With r2SCAN meta-GGA, we obtain for Mg6CdIn in P-6m2 a density of 3.55 g/cm³, an energy above competing phases of 0 meV/atom, a cohesive energy of 1.81 eV/atom and a states at Fermi level of 0.34 per eV per atom. With r2SCAN meta-GGA, we obtain for Hf3Ir3GeSi2 in P-62m a formation energy of -1.04 eV/atom.